First-principles data

When a large two-dimensional adatom island on the (110) face of Cu (space group Fm3̄m) (unreconstructed, Wulff shape at 0 K from the step along [1-10], the step along [1-12] and the step along [001]) is calculated with LDA on rescaled PBEsol geometries (remark: the same calculation in r2SCAN+rVV10 missed its lab check; not converged with the slab's thickness or the k-mesh; sensitive to numerical error, as the lowest step costs so little), the ratio of maximum to minimum island width is 13.71, the proportion of the island's total edge length in steps running along [11̄2] is 2 % and the proportion of the island's total edge length in steps running along [001] is 5 %.